crystal	symmetry	system	functional	calculated E$_g$ [eV]	measured
Al$_2$PAs	No. 156	+2% isotropic strain within the (0001) plane	HSE06@PBE	2.28	-
NbTaK$_2$O$_6$	No. 38	-	DFT-PBEsol	3.88	KTa0.5Nb0.5O3 (alloy): band gap = 3.6 eV